According to r2SCAN+rVV10, Im-3m Ta(110) on P-43m Cu3NbSe4(110) has a shortest interfacial contact distance of 2.58 angstrom and an interface dipole (ID) of -0.04 eV.
At the r2SCAN level, the Nb3Ir–AlP (001) interface shows a specific interface energy γi of 1.05 J/m2.
According to r2SCAN+rVV10 with HSE06 band edges, Fm-3m Fe3Si (111) deposited on P6_3/mmc InSe (0001) (remark: this method failed a lab check: a barrier's change between two metals on one substrate) has a Schottky barrier to the conduction band of 0.96 eV and a Schottky barrier to the valence band of 0.16 eV.
According to HSE06+SOC, the AlSb/Al0.3125In0.6875As interface, strained to InAs (001) has a conduction-band edge of Al0.3125In0.6875As above that of AlSb of -0.972 eV, a valence-band edge of AlSb above that of Al0.3125In0.6875As of 0.302 eV, a computed band gap Eg of AlSb of 1.419 eV and a computed band gap Eg of Al0.3125In0.6875As of 0.749 eV.
According to r2SCAN+rVV10, a P2_1/m Nb2Se3 (10-1)/Pm-3m Ca3SnO (110) stack (remark: this method failed a lab check: work of separation) has a work of separation per unit area of 1.04 J/m2.
At the r2SCAN+rVV10 level, a Pmmn Cu3Al (001)/P4/mmm Ca3BN3 (110) stack (remark: this method failed a lab check: work of separation) shows a work of separation per unit area of 1.52 J/m2.
At the r2SCAN with HSE06 band edges level, a Co3Ni gate on amorphous SiO2 (remark: a learned potential made the glass; doubtful) shows a Schottky barrier to the valence band of 5.04 eV.
At the r2SCAN with hybrid band edges level, an amorphous Nb0.9La0.1O2.4/GaN stack (remark: a learned potential made the glass) shows a valence band offset (VBO, barrier for holes) of 1.206 eV.
At the r2SCAN+rVV10 level, F-43m AlSb(110) on R-3c InF3(10-14) shows a work of separation per unit area of 1.66 J/m2 and a shortest interfacial contact distance of 1.73 angstrom.
At the r2SCAN+rVV10 level, an Ia-3 Tm2O3 (110)/Pm-3m Sr3BiN (110) stack shows a work of separation per unit area of 0.95 J/m2, a shortest interfacial contact distance of 2.39 angstrom and an interface dipole (ID) of -0.22 eV.
According to r2SCAN+rVV10, a P6_3mc InN (0001)A/P6_3/mmc GaS (0001) stack has a work of separation per unit area of 0.52 J/m2, a shortest interfacial contact distance of 1.66 angstrom and an interface dipole (ID) of -0.41 eV.
According to r2SCAN with HSE06 band edges, the Hf5Si3–Si (001) interface, with interfacial N (remark: this method failed its lab check) has a Schottky barrier to the conduction band of 0.22 eV and a Schottky barrier to the valence band of 0.90 eV.
According to a dielectric-dependent hybrid+SOC, the KNbO3/SrZrO3 interface, strained to PrScO3 (001) has a valence-band edge of KNbO3 above that of SrZrO3 of 0.573 eV, a computed band gap Eg of KNbO3 of 2.821 eV and a computed band gap Eg of SrZrO3 of 5.876 eV.
According to r2SCAN+rVV10, Os(0001) on GaPO4(01−12) (berlinite structure) (remark: this method failed a lab check: a work of adhesion's change between two substrates) has an interface separation energy of 1.64 J/m2, an interfacial work of adhesion (bounded above by 2γ of the metal) of 1.64 J/m2 and a contact angle of 123 °.
At the HSE06+SOC level, the Ge/Al0.625In0.375P interface, strained to Ge (110) shows a valence-band edge of Ge above that of Al0.625In0.375P of 1.387 eV, a computed band gap Eg of Ge of 0.716 eV and a computed band gap Eg of Al0.625In0.375P of 2.193 eV.
According to r2SCAN+rVV10, a Pnnm Zr2Se (110)/Pnma Co2Si (100) stack has a work of separation per unit area of 4.76 J/m2, a shortest interfacial contact distance of 2.35 angstrom and a contact potential difference of -0.61 eV.
At the r2SCAN+rVV10 level, Pm-3m LaZn(100) on I4/mcm Fe2B(001) shows a work of separation per unit area of 3.71 J/m2, a shortest interfacial contact distance of 2.90 angstrom and a contact potential difference of -2.30 eV.
At the r2SCAN+rVV10 with HSE06 band edges level, monolayer PtTe2/AuIn2 (111) (remark: this method failed a lab check: a barrier's change between two contacts, against spectra) shows a Schottky barrier to the conduction band of 0.673 eV and a Schottky barrier to the valence band of -0.022 eV.
At the r2SCAN level, a crystalline Zr3MoN4 gate on amorphous ZrO2, interfacial oxygen 2 nm⁻² (remark: a learned potential made the glass; this method failed its lab check) shows an effective work function of the metal on the dielectric of 3.932 eV.
According to r2SCAN+rVV10, a P2_1/m ZrTe3 (001)/Pa-3 FeS2 (100) stack has a shortest interfacial contact distance of 3.18 angstrom and an interface dipole (ID) of -0.17 eV.
At the r2SCAN+rVV10 level, a Fd-3m YPt2 (100)/Fm-3m K2O (111) stack shows a shortest interfacial contact distance of 2.08 angstrom and an interface dipole (ID) of 3.01 eV.
According to r2SCAN, an amorphous Si0.8Y0.2O1.9/GaN stack (remark: a learned potential made the glass) has an insulator density of 2.663 g/cm^3 and an electronic dielectric constant of the gate insulator of 2.348.
At the r2SCAN+rVV10 with HSE06 band edges level, Im-3m Ta (110) deposited on C2/c CaGa4O7 (100) (remark: this method failed a lab check: a barrier's change between two metals on one substrate) shows a Schottky barrier to the conduction band of 0.40 eV and a Schottky barrier to the valence band of 4.09 eV.
At the r2SCAN+rVV10 level, a Pm-3m ScPd3 (110)/R-3m RbNdO2 (10-14) stack (remark: this method failed a lab check: work of separation) shows a work of separation per unit area of 1.41 J/m2.